DFT results

[DFT-PBEsol] Ni₂V₂N [P4/mmm]: density = 7.208 g/cc, average nearest-neighbor distance ⟨d_NN⟩ = 2.030 angstrom, unit-cell edge length a = 3.825 angstrom, c-axis length = 3.673 angstrom, mean distance between the vanadium site and the 2 closest atoms = 1.912 angstrom